Calculated properties

When the (010) surface of Ta2NbW3 in Cmmm (6.8 Å film) is calculated with r2SCAN, the average nearest-neighbor distance is 2.760 Å, the extent of the slab's atomic coordinates along the surface normal is 4.545 Å and the minimum distance between any two atoms is 2.746 Å.